zinc-blende AlAs [F-43m], -3% biaxial strain in the (001) plane, other dimensions held; GGA-PBEsol; average nearest-neighbor distance ⟨dNN⟩: 2.411 Å; minimum distance from As to its nearest neighbors: 2.411 Å; distance from As to its farthest first-shell neighbor: 2.411 Å
post-perovskite MgGeO₃, (100) in-plane biaxial strain of +2%, no out-of-plane cell relaxation; r²SCAN; average nearest-neighbor distance ⟨dNN⟩: 1.945 Å; minimum distance from Ge to its nearest neighbors: 1.916 Å; distance from Ge to its farthest first-shell neighbor: 1.940 Å
BaNbS₃ [Pm3̄m], (001) in-plane biaxial strain of +1.5%, no out-of-plane cell relaxation; r²SCAN; average nearest-neighbor distance ⟨dNN⟩: 2.660 Å; minimum distance from S to its nearest neighbors: 2.439 Å; distance from S to its farthest first-shell neighbor: 2.475 Å
Mg2GdCu [I4/mmm], on the lattice of Mg2GdAg; GGA-PBEsol; average nearest-neighbor distance ⟨dNN⟩: 3.027 Å; average nearest-neighbor distance at the 8-coordinate Cu site: 3.027 Å
Mn3Ga2Si [Cmmm], on the lattice of Mn3Al2Si; r²SCAN; average nearest-neighbor distance ⟨dNN⟩: 2.583 Å; average nearest-neighbor distance at the 12-coordinate Ga site: 2.627 Å
Ir₅Ni₂Si₂Ge₂ [P3m1], lattice fixed to that of Co₅Ni₂Si₂Ge₂; r²SCAN; average nearest-neighbor distance ⟨dNN⟩: 2.349 Å; avg. 1NN shell distance (Ir site): 2.541 Å
VPdAu [Pmmm], [001] axis strained by +2%, remaining dimensions unchanged; r²SCAN; average nearest-neighbor distance ⟨dNN⟩: 2.736 Å; minimum distance from Pd to its nearest neighbors: 2.700 Å; distance from Pd to its farthest first-shell neighbor: 2.907 Å
BaCd2 [P6/mmm]; GGA-PBEsol; average nearest-neighbor distance ⟨dNN⟩: 3.182 Å; cell parameter a: 5.161 Å; lattice constant c: 3.993 Å; average nearest-neighbor distance at the 3-coordinate Cd site: 2.980 Å